Simulation summary

| compound | symmetry | system | functional | remark | result |
|---|---|---|---|---|---|
| Sc3VO4Br4 | #42 | under an applied pressure of 3 GPa | vdW-DF2 | - | net magnetization 0.2 μB/atom |
| CsNaMg2Sb2 | P-3m1 | - | GGA-PBEsol | - | electron band mass 0.30 m_0 |
| HgCrF6 (mercury chromium fluoride) | #148 | - | vdW-DF-cx | doubtful: it includes the strain energy of another functional's geometry | E_form -2.2 eV atom⁻¹ |
| ordered MoSi0.5Ge1.5 | #5 | - | GGA-PBEsol | - | bulk elastic modulus 183 GPa |
| ordered PbSbO2Br0.5Cl0.5 | #38 | +1.6% [001] uniaxial strain, lateral dimensions fixed | CHGNet 0.3.0 (machine-learned potential) | doubtful: it relaxed to a cell whose proportions differ from the given one's by over 8% | E(ε) − E(0) 0.403 meV/atom; uniaxial stress (tension positive) 0.321 GPa |
| Rb2KTeH | #123 | - | r2SCAN+D3(BJ)-ATM | - | hole effective mass (harmonic mean over directions) 0.809 m_0 |
| SiTe2 | #122 | +1.6% [001] uniaxial strain | PET-OMat-S (machine-learned potential) | - | E(ε) − E(0) 0.249 meV/atom; uniaxial stress (tension positive) 0.134 GPa |
| zinc-blende ZnSe | - | +4.5% [110] uniaxial strain | r2SCAN+D3(BJ) | - | E(ε) − E(0) 10.48 meV/atom; uniaxial stress (tension positive) 3.453 GPa |